Crystal	Space group	Case	Method	Remark	Result
aminated monoclinic HfO2(001) (bridging NH2: 3.8 nm⁻², bridging OH: 3.8 nm⁻²)	-	intact adsorbed AsH3, adsorbed at a surface density of 0.95 × 10¹⁴ per cm²	r²SCAN on r²SCAN+rVV10 geometries	the surface is metastable, as it has a lower form	adsorption-induced vacuum level shift ΔE_vac (relative to the surface without adsorbate) -0.22 eV
S_O near the a-HfO2/monolayer MoS2 interface	-	distance to interface 2 = 1.4 Å, in a-HfO2, Hf coordination number 3	HSE06+D3(BJ)	one site in one model; this method missed its lab check	isotropic hyperfine coupling constant A_iso of the 33S nucleus with the most spin density, charge state +3 48.9 MHz
gaseous MoMeF4	-	name: tetrafluoro(methyl)molybdenum	G0W0@ωB97X-D3(BJ)//ωB97X-D3(BJ)	not checked against measurements	binding energy of occupied level 1 counted down from the HOMO, degenerate levels counted once 9.8 eV; binding energy of occupied level 2 counted down from the HOMO, degenerate levels counted once 12.4 eV; binding energy of occupied level 3 counted down from the HOMO, degenerate levels counted once 14.3 eV; binding energy of occupied level 4 counted down from the HOMO, degenerate levels counted once 14.4 eV; binding energy of occupied level 5 counted down from the HOMO, degenerate levels counted once 14.4 eV; binding energy of occupied level 6 counted down from the HOMO, degenerate levels counted once 14.7 eV
the gas-phase protolysis IrCl(CO)3 + CH3CH(CH3)OH → Ir(CH3CH(CH3)O)(CO)3 + HCl	-	-	r²SCAN-D4//ωB97X-D3(BJ)	the same calculation in ωB97M-V missed its lab check on transition metals' reaction enthalpies	ΔrH(298 K) 76.3 kJ mol⁻¹
ordered Hf0.5Zr0.5O2	Pc, monoclinic	W_Hf center, polar orthorhombic phase, Hf and Zr in alternate (001) planes, charge +1, spin 1/2, about C1 symmetry, nucleus: W with 7 O at 1.93 to 2.21 Å, part of the defect and with the most spin	HSE06 hybrid DFT	transition-metal guests' couplings missed their lab check; the orbital term is left out, and may be large; the isotropic part lacks core polarization; in a test radical the isotropic part was over 25% off the all-electron value	dipolar hyperfine constant T(¹⁸³W) (A∥ = A_iso + 2T) -33.9 MHz
bare Au(111) substrate	-	ordered monolayer of the phosphonic acid C11H25O4P (R-PO(OH)2 → RPO3H* + ½ H2, R = 11-hydroxyundecyl), 3.92 × 10¹⁴ molecules/cm², 2 per cell	r²SCAN+rVV10 on rev-vdW-DF2 geometries	this kind of calculation missed its lab check; such changes were mostly too negative; without the herringbone reconstruction	ΔWF upon coating 0.28 eV
protolytic elimination of CH4 from SiClF2CH3 + HF to form SiClF3 in the gas phase	-	-	r²SCAN-D4//ωB97X-D3(BJ)	-	ΔrH(298 K) -133.1 kJ mol⁻¹
bare zinc-blende ZnS(110)	-	surface Zn atom (bonded to 3 S, and to O of the adsorbate; 0.3 Å below the adsorbate-free surface's top heavy atom) beside intact adsorbed acetylacetone (enol), adsorbed at a surface density of 0.82 × 10¹⁴ per cm²	PBEsol ΔSCF on r²SCAN+rVV10 geometries	its lab check passed, but had no case like this	XPS chemical shift of Zn 2p3/2 from the substrate component -0.05 eV
amorphous In-Ga-Zn-O (In:Ga:Zn = 2:3:1)	-	In atom (bonded to 5 O; 3.95 Å from the defect) at an O vacancy holding one H (charge +1; as H on metal; the missing O was bonded to 1 In and 2 Ga; nearest metals Ga at 1.8 Å, In at 2.2 Å, Ga at 2.5 Å, Ga at 3.4 Å and Ga at 3.8 Å)	r2SCAN meta-GGA	such values missed their lab check, which had only other elements; a learned potential made the glass	¹¹⁵In quadrupolar coupling constant C_Q -308 MHz; η (EFG) 0.58
Ga/β-Si3N4(0001) (single adatom, clean surface)	-	-	HSE06//r²SCAN+rVV10	the same calculation in r2SCAN+rVV10 missed its lab check on barriers; the adatom is metastable, as it's lower once it enters or rearranges the surface; the surface is metastable, as it has a lower form	surface migration energy by the hopping mechanism, easiest direction 0.814 eV
ferroelectric t-BaTiO3(001) (P4mm) between (001)-oriented platinum plates with no voltage across them	-	17 cation planes thick, ending in TiO2, fcc Pt strained to fit the film, abrupt single-domain model, with Sn in place of all the outermost cations at its top interface, polarized toward the top interface, reached by spontaneous reversal from the opposite polarity	RPBE on r²SCAN+rVV10 geometries	not checked against measurements; carriers spilled into the film in r2SCAN+rVV10, so barriers and fields reflect a pinned band edge, not the interface in the reference capacitor	shift of the top interface's electron barrier from the stoichiometric interface's (with the stoichiometric capacitor polarized the opposite way) 1.10 eV
N-terminated ε-TaN(10-11) with one Ta atom 3.3 Å below the surface replaced by B	-	optimized geometry has B off its nominal site	rev-vdW-DF2	-	B–Ta NN distance 2.32 Å
vacancy-containing Hf0.5Zr0.5O2, antipolar o-phase (Pbca), 1.56% of O lattice sites unoccupied without compensation	-	Hf16Zr16O63 SQS supercell, one configuration, matched to the polar phase's (001) plane at 0% biaxial strain, own lowest-energy orientation	r²SCAN+rVV10	not checked against measurements	energy relative to the polar orthorhombic Pca2_1 film -17.8 meV per formula unit
amorphous ternary oxide containing indium and gallium in a mole ratio of 2 to 1	-	O atom (bonded to 2 In and 1 Ga; 2.99 Å from the defect) at interstitial H (charge -1; as a hydroxyl; nearest metals Ga at 2.6 Å, In at 2.7 Å, In at 2.7 Å, In at 2.8 Å and Ga at 3.0 Å)	LAK on r²SCAN geometries	such values missed their lab check; a learned potential made the glass; it may ionize in a larger cell; metals trap two of the electrons, and in HSE06 such forms are almost never as stable as charge +1	¹⁷O NMR quadrupolar coupling parameter C_Q 2.96 MHz
(110) facet of ZnF2	-	ligand transfer F* + SiCl3(CH3) → Cl* + SiFCl2(CH3), which hands Cl to a top Zn atom (originally bonded to 5 F), cell area 1.65 nm²	RPBE//r²SCAN+rVV10	not checked against measurements	adsorption energy E_ads prior to reaction, with negative values for exothermic adsorption 0.22 eV; energy of reaction between the separated reactants and the separated products -0.53 eV; reaction energy from the separated reactants to the adsorbed products, before desorption 0.19 eV; desorption energy of the gaseous reaction product -0.72 eV
an extra Ti atom in amorphous Si4O5N2	-	charge +1, Fermi level at mid-gap, mean over cells' lowest sites	DD-PBE0 on r²SCAN geometries	not checked against measurements; a learned potential made the glass	E_sol (ref. free Ti atom) -3.82 eV